Q: What does r2SCAN+rVV10 give for WMo3Se2Te6 (space group P3m1)?
A: The cell parameter a is 3.481 angstrom, the unit-cell parameter c is 27.84 angstrom, the mass density is 7.933 g/cm³, the average distance from each atom to its closest neighbor is 2.662 angstrom, the shortest Te–X distance (X in the first shell) is 2.709 angstrom and the longest Te bond length in the first coordination shell is 2.717 angstrom.

Task: estimate the DFT (LDA) result for Fe2Co3Ni3 (space group P-4m2, No. 115) (-0.5% biaxial strain parallel to (001)).
Answer: cell parameter a 3.445 angstrom, unit-cell parameter c 6.847 angstrom, mass density 9.495 g/cm³, average distance from each atom to its closest neighbor 2.422 angstrom, shortest Co–X distance (X in the first shell) 2.421 angstrom and longest Co bond length in the first coordination shell 2.436 angstrom